Calculated properties

Crystal & Symmetry & Method & Maximum sphere-projected spin moment [μ_B] \\
\hline
V$_2$Fe$_3$P$_6$O$_{24}$Te & P1, #1 & r2SCAN+U & 4.01 \\
NpCa$_5$N$_5$ & C2/m, #12 & r2SCAN & 1.20 \\
Zn$_4$Mn & C2/m, #12 & r2SCAN & 3.72 \\
RhCa$_2$Na$_3$O$_6$ & C2/m, #12 & r2SCAN & 0.97 \\